orthorhombic Cr1 Mn3 Na1 Se5 [#40]
functional: r²SCAN
bulk modulus: 64 GPa

tetragonal Co2 Fe3 [#139]
functional: r²SCAN
volume per atom: 11.5 Å³ per atom